Computed values

r2SCAN predicts that LuCr2Ga4 (I4/mmm) has a largest atomic moment of 3.08 μB, a magnetisation of 0.00 T, a size of the spin polarisation at Fermi level of 0.0 % and a lead of parallel spins over the best other order of -182 meV per magnetic atom.